a-HfO$_{2}$ with an OH site density of 6.7 sites/nm², reaction O-[C3H9Si]* + HfCp(OMe)3 → O-Hf(C5H5)(OMe)2* + [C3H9Si]OMe (HfCp(OMe)3 = (cyclopentadienyl)trimethoxohafnium) at a full inhibitor layer of (dimethylamino)trimethylsilane (bound by SiMe3(NMe2) + H* → SiC3H9* + C2H7N; 2.5 per nm²), less one molecule per cell,, simulation cell cross-section 1.19 nm² by HSE06-D3(BJ)//r2SCAN+rVV10 (remark: not checked against measurements; one patch of a glass that a learned potential made) => adsorbed-product state energy with respect to the isolated reactants -1.19 eV, overall reaction energy, separated reactants to separated products -1.15 eV
bare Ru(0001), reaction CCTBA → CCTBA* (between the inhibitors; CCTBA = dicobalt hexacarbonyl tert-butylacetylene) at a full inhibitor layer of (dimethylamino)trimethylsilane (bound by SiMe3(NMe2) → SiC5H14N* + ½ H2; 1.9 per nm²), 1.57 nm² cell by optB88-vdW//r2SCAN+rVV10 (remark: not checked against measurements; other bonds change too; the inhibitors move aside, over an unknown barrier) => adsorbed-product state energy with respect to the isolated reactants -3.16 eV
bare TiN(100), dicarbonyl(cyclopentadienyl)(ethyl)ruthenium adsorbed, 1.16 nm² cell, gas at 10 Pa by transition-state theory on optB88-vdW//r2SCAN+rVV10 (remark: not checked against measurements) => log10 of the equilibrium fractional coverage by the intact molecule at 250 °C, ignoring reactions -1.0
bare W(110) surface, reaction HfCl4 → HfCl3* + Cl* at a full inhibitor layer of acetone (bound by acetone → C3H5O* + ½ H2; 4.7 per nm²), simulation cell cross-section 1.48 nm² by r2SCAN+rVV10 (remark: not checked against measurements; the top may be a constrained point on the way into the layer) => transition-state energy relative to the separated reactants -0.24 eV, inhibitor-induced shift in transition-state energy (inhibited minus uninhibited surface, each at its best site) 2.78 eV
bare Cu(111) surface, reaction CoCp(CO)2 → Co(C5H5)(CO)* + CO* (CoCp(CO)2 = dicarbonyl(cyclopentadienyl)cobalt) at a full inhibitor layer of acetylacetone (enol) (bound by Hacac → C5H7O2* + ½ H2; 2.7 per nm²), less one molecule per cell,, lateral cell area 1.48 nm², under 10 Pa of gas by transition-state theory on r2SCAN+rVV10 (remark: not checked against measurements; an unconfirmed saddle; the inhibitors move aside, over an unknown barrier; the product can fall back, so it assumes a further step that takes 1 s; with estimated vibrations) => log10 of the net turnover frequency in s⁻¹ at 150 °C, neglecting competing reactions 2.5, log10 of the net turnover frequency in s⁻¹ at 250 °C, neglecting competing reactions 0.5, log10 of the net turnover frequency in s⁻¹ at 350 °C, neglecting competing reactions -1.7
amorphous SiO2 with 4.1 OH per nm², reaction O-H* + Ru(tmm)(CO)3 → O-Ru(CO)3(tmm·H)* (Ru(tmm)(CO)3 = tricarbonyl(trimethylenemethane)ruthenium) at a full inhibitor layer of (dimethylamino)dimethyl(octyl)silane (bound by SiMe2(nOct)(NMe2) + H* → SiC10H23* + C2H7N; 2.8 per nm²), less one molecule per cell,, 1.45 nm² cell, gas at 10 Pa by transition-state theory on HSE06-D3(BJ)//r2SCAN+rVV10 (remark: not checked against measurements; one patch of a glass that a learned potential made; the product can fall back, so it assumes a further step that takes 1 s; the reference layer relaxed to a lower form; the slab has a lower form; with estimated vibrations) => log10 of the net turnover frequency in s⁻¹ at 150 °C, neglecting competing reactions -14.1, log10 of the net turnover frequency in s⁻¹ at 250 °C, neglecting competing reactions -12.2, log10 of the net turnover frequency in s⁻¹ at 350 °C, neglecting competing reactions -12.3